First-principles data

clean Si(001)-(2×1) surface, band of the bend of SiH bonded to three Si (2 modes per cell) at the reacting site after the step SiH3CH3(g) → SiH2CH3* + H* (at the two atoms of one dimer (bare Si and bare Si)), cell area 2.4 nm²; rev-vdW-DF2 (remark: the product may have lower forms); intensity-weighted centroid of the harmonic frequencies: 593 cm-1
MoF5 adsorbed on Mo(110) precovered with 7.1 F per nm², 1.12 nm² cell; RPBE//rev-vdW-DF2 (remark: a rough estimate, and no saddle; the path's top lies elsewhere); energy barrier for the molecule to penetrate the adlayer, relative to the gas phase: 0.65 eV
low-density non-crystalline InGaZnO4 (mass density 4.75 g/cm³), O atom (bonded to 2 In and 1 Ga; 3.00 Å from the defect) at an O vacancy (charge 0; the missing O was bonded to 1 In and 1 Ga; nearest metals In at 1.6 Å, Ga at 1.6 Å, In at 3.2 Å, Zn at 3.6 Å and Ga at 3.8 Å); HSE06 on r2SCAN geometries (remark: such values missed their lab check; a learned potential made the glass); C_Q (e²qQ/h) of ¹⁷O: -4.57 MHz
quartz-type GeO2, fluorine substitutional on oxygen neighboring a germanium monovacancy, energetically preferred configuration in each charge state; r²SCAN (remark: the supercell may bias an open shell's anisotropy; not checked against measurements); lowest eigenvalue of the elastic dipole tensor in charge state 0 (positive for lattice expansion): -10.1 eV; intermediate eigenvalue of the elastic dipole tensor in charge state 0 (positive for lattice expansion): -2.2 eV; maximum eigenvalue of the elastic dipole tensor P_ij for q = 0 (positive = expansive): 4.3 eV
amorphous SiO2 on amorphous InGaZnO4, O atom (bonded to 3 Si at 1.76 to 1.81 Å; 4.7 Å from the defect's centre; 5.7 Å into the amorphous SiO2 from the interface) at an O vacancy (charge +2; 3.0 Å into the amorphous SiO2 from the interface) in a stack; PBEsol ΔSCF on HSE06 geometries (remark: atoms' shifts narrowly missed their lab check; one small model of the interface; includes a wider rearrangement of the stack; atoms move off their sites; not converged with the cell's size); O 1s core-level shift relative to the same atom in the defect-free structure: 2.87 eV; O 1s binding-energy shift excluding final-state screening, vs. the same atom with no defect: 3.20 eV
dehydrated amorphous SiO2 with strained, exposed Si sites and 1.4 free OH/nm², P atom (bonded to 3 H, and to Si of the surface) of intact adsorbed PH3, areal coverage of 0.69 per square nanometer; r2SCAN ΔSCF on r2SCAN+rVV10 geometries (remark: its lab check passed, but had no case like this; one small patch, and a learned potential made the glass; the surface is metastable, as it has a lower form); P 2p3/2 XPS binding energy referred to the vacuum level of the surface before adsorption and calibrated to a single measured peak: 138.56 eV
gaseous PtOBr2⁻, doublet, anion of: dibromooxoplatinum; ωB97X-D3(BJ); Hirshfeld partial charge on platinum: 0.19 e; Hirshfeld partial charge on oxygen: -0.35 e; Hirshfeld net atomic charge on each bromine: -0.42 e; Hirshfeld ρ_s(Pt): 0.26; Hirshfeld ρ_s(O): 0.68; Hirshfeld spin population on each Br atom: 0.03
amorphous indium gallium oxide with an atomic In:Ga ratio of 1:1, O atom (bonded to 2 In and 1 Ga; 3.86 Å from the defect) at interstitial H (charge +1; as a hydroxyl; nearest metals In at 2.7 Å, In at 2.7 Å, Ga at 2.8 Å, In at 2.8 Å and In at 2.9 Å); LAK on r2SCAN geometries (remark: such values missed their lab check; a learned potential made the glass; includes a lasting rearrangement of the glass); C_Q (e²qQ/h) of ¹⁷O: 4.46 MHz
reaction Ti(NH2)CpCl* → Ti(NH2)(Cp)* + Cl* on N/Ti-terminated TiN(100); harmonic transition-state theory on r2SCAN+rVV10//rev-vdW-DF2 (remark: the same calculation in rev-vdW-DF2 missed its lab check on barriers); lg(k_fwd/s⁻¹) at 200 °C: 5.8; lg(k_fwd/s⁻¹) at 300 °C: 7.0; lg(k_fwd/s⁻¹) at 400 °C: 7.9; log10 of the backward rate constant in site⁻¹ s⁻¹ at 300 °C and unit coverages: 11.8
gas-phase dissociation AsH(NMe2)⁻ → AsH⁻ + NMe2; ωB97M-V//ωB97X-D3(BJ) (remark: not checked against measurements); energy change on dissociation at 0 K: 2.22 eV
orthorhombic Nb3B4 (space group Immm, orthorhombic), structure optimized with r2SCAN, axes chosen so that c > b > a; LAK; average Fermi velocity: 7.32 ×10⁵ m/s
Zn substituting for one Rh atom at a depth of 0.2 Å in Al/Rh-terminated RhAl(110); BEEF-vdW on rescaled rev-vdW-DF2 geometries (remark: the same calculation in rev-vdW-DF2 missed its lab check on pure metals); reaction energy ΔE for host + Zn(s) → Zn-substituted host + Rh(s): 1.12 eV; energy change on moving the impurity to this site from an equivalent site 4.3 Å below the surface: -1.50 eV
OH-terminated amorphous HfO2 (6.7 OH nm⁻²), reaction [C6H5S]* + HfCl4 → Cl* + [C6H5S]HfCl3 at a full inhibitor layer of benzenethiol (bound by PhSH + OH* → C6H5S* + H2O; 4.2 per nm²), 1.19 nm² supercell; HSE06-D3(BJ)//r2SCAN+rVV10 (remark: not checked against measurements; one patch of a glass that a learned potential made; other bonds change too); transition-state energy relative to the separated reactants: -0.14 eV; energy barrier with respect to the adsorbed state: 0.62 eV; reaction energy including product desorption, relative to the separated reactants: 0.28 eV
(-111) surface of monoclinic ZrO2, bare at first, then loaded with 3.0 HF per nm², 1.33 nm² surface cell; HSE06//r2SCAN+rVV10 (remark: a rebuilt layer, which a real surface needn't reach); shift of the vacuum level from the unmodified surface, relative to the potential deep in the slab: -0.33 eV
hydrogen-terminated 4H-SiC(11-20) surface, neutral Sn atom on Si's site, 1.07 nm² supercell; r2SCAN+rVV10; mean length of the Sn atom's bonds to the host (in the top atomic layer): 2.74 Å; mean length of the Sn atom's bonds to the host (in the second atomic layer): 2.11 Å; mean length of the Sn atom's bonds to the host (in the third atomic layer): 2.10 Å; mean length of the Sn atom's bonds to the host (in the fourth atomic layer): 2.09 Å; mean length of the Sn atom's bonds to the host (in the fifth atomic layer): 2.09 Å
CH3CCH on Al-terminated θ-CuAl2(001); detailed balance with unit sticking on r2SCAN+rVV10//rev-vdW-DF2 (remark: the same calculation in rev-vdW-DF2 missed its lab check on binding energies); log10(k_des/s⁻¹) at 200 °C: -8.5; log10(k_des/s⁻¹) at 300 °C: -4.0; log10(k_des/s⁻¹) at 400 °C: -1.0
(01-12)-oriented InF3 surface, ligand transfer F* + HCl → Cl* + HF, which hands Cl to a top In atom (originally bonded to 6 F), 1.17 nm² surface cell; transition-state theory on r2SCAN+rVV10 (remark: this method missed its lab check on barriers); log10 of the rate constant (s⁻¹) from the adsorbed state at 150 °C: 11.6; log10 of the rate constant (s⁻¹) from the adsorbed state at 250 °C: 11.8; log10 of the rate constant (s⁻¹) from the adsorbed state at 350 °C: 11.9
amorphous In-Ga oxide (In:Ga = 3:1), O atom (bonded to 3 In and 1 Ga; 2.62 Å from the defect) at an O vacancy holding two H (charge 0; as two H on metals; the missing O was bonded to 1 In and 2 Ga; nearest metals Ga at 1.9 Å, Ga at 2.0 Å, In at 2.3 Å, In at 3.2 Å and Ga at 3.2 Å); HSE06 on r2SCAN geometries (remark: such values missed their lab check; a learned potential made the glass; the sign means little, as η is near 1); C_Q (e²qQ/h) of ¹⁷O: 2.23 MHz
the gas-phase reaction P(SiH3)3 → P(SiH3)2 + SiH3; a collision-limit estimate on PBE0-D3(BJ) (remark: not checked against measurements); upper-bound log10 k(p→∞) at 200 °C, with k in s⁻¹: -14.7; upper-bound log10 k(p→∞) at 300 °C, with k in s⁻¹: -8.9; upper-bound log10 k(p→∞) at 400 °C, with k in s⁻¹: -4.8
the intermediate in the aqueous cleavage of the Si-O bond of Si(CH3)3-OSi(OH)3 (a cluster model of a silylated oxide or low-k film) by F⁻, 3 further explicit waters, etchant at 1 mol/L, associative path; at this point: adduct; ωB97M-V/SMD//B3LYP-D4; Si-O Wiberg bond order (bond to the leaving group): 0.38; intrinsic atomic orbital partial charge on the central silicon atom: 1.58 e; IAO charge on the leaving O: -1.03 e; WBI of the newly formed Si–F bond: 0.41
amorphous TiO2 with 4.1 OH per nm², tetrakis(dimethylamido)titanium adsorbed on a full inhibitor layer of bis(dimethylamino)dimethylsilane (bound by SiMe2(NMe2)2 + H* → SiC4H12N* + C2H7N; 2.0 per nm²), 1.46 nm² cell; transition-state theory on r2SCAN+rVV10 (remark: not checked against measurements; one patch of a glass that a learned potential made; with estimated vibrations); activation energy of non-dissociative desorption at 250 °C (Arrhenius): 0.76 eV; log10 of the frequency factor for molecular desorption in s⁻¹ at 250 °C: 18.8; log10[k_des,mol (s⁻¹)] at 150 °C: 9.8; log10[k_des,mol (s⁻¹)] at 250 °C: 11.5; log10[k_des,mol (s⁻¹)] at 350 °C: 12.7
wurtzite GaN with Mg on 18.8% of the cation sites and compensating vacancies on 6.25% of the N sites, stress-free, one quasi-random Ga39Mg9N45 cell, single domain; LDA (remark: not checked against measurements); piezoelectric stress coefficient e33: 0.97 C/m2; piezoelectric stress coefficient e31: -0.45 C/m2; piezoelectric stress coefficient e15: -0.34 C/m2; effective piezoelectric stress coefficient e31,f of a clamped film: -0.73 C/m2
AlN(0001) with three NH2 and one NH3 per four surface Al atoms, reaction N-H* + MoOCl4 → N-MoCl4(OH)*, 1.00 nm² supercell; optB88-vdW//r2SCAN+rVV10 (remark: not checked against measurements; other bonds change too; the polar slab has an unscreened field); ΔE, separated reactants → adsorbed products, annealed surface: -0.71 eV
OH-terminated β-Ga2O3(010) with 5.8 terminal and 5.8 bridging hydroxyls per nm², surface Ga atom (bonded to 4 O; 3.4 Å below the surface's top heavy atom; one of 4 alike); PBEsol ΔSCF on r2SCAN+rVV10 geometries (remark: its lab check passed, but had no case like this; its calibration, in a metal, may not carry over); Ga 2p3/2 core-electron binding energy (CEBE) relative to vacuum after calibration to a single measured line: 1122.46 eV